DFT results

monazite-type SrSeO4, point defect La(Sr), chemical potentials set by the host's decomposition products by r2SCAN with HSE06 band edges (remark: further charges may be stable) → defect formation energy at mid-gap 0.05 eV
rhombohedral BiSiSe3 (space group No. 148), point defect Va(Si), optimal growth conditions for forming the defect by r2SCAN+rVV10 with HSE06 band edges (remark: further charges may be stable) → defect formation energy at mid-gap 0.53 eV
zinc-blende GeSi (space group F-43m), S on Ge's site, in the growth that favours it most by r2SCAN with HSE06 band edges (remark: further charges may be stable) → defect formation energy at mid-gap 2.77 eV
orthorhombic Cd3TeS2 (space group No. 43), point defect Tb(Cd), 16b lattice site, (x, y, z) = (0.0, 0.24, 0), growth limit where this defect forms most easily by r2SCAN+rVV10 with HSE06 band edges → defect formation energy at mid-gap 0.74 eV
orthorhombic La2SiO4Se (space group No. 57), point defect Va(Se), optimal growth conditions for forming the defect by r2SCAN with HSE06 band edges (remark: further charges may be stable) → defect formation energy at mid-gap 1.27 eV
monoclinic Ca11Al14O32 (space group No. 5), point defect N(O), 4c site (0.15, 0.55, 0.44), most favorable growth conditions for this defect by r2SCAN with HSE06 band edges → defect formation energy at mid-gap 2.52 eV
HgIn4As4Se (space group R3m), As on Se's site, in the growth that favours it most by r2SCAN+rVV10 with HSE06 band edges → defect formation energy at mid-gap 0.81 eV
wurtzite BP, point defect Cu(i), optimal growth conditions for forming the defect by r2SCAN with HSE06 band edges → defect formation energy at mid-gap 4.42 eV